## Na3PSe4 (sodium tetraselenophosphate) in P-421c, (100)-oriented surface, 18.4 Å film
DFT-PBE results
electron affinity: 4.07 eV